1. GaTiSbO$_{6}$ [P4$_{2}$nm, #102]: DFT (r2SCAN) theoretical direct gap E$_{g}$,dir with spin-orbit coupling included 2.12 eV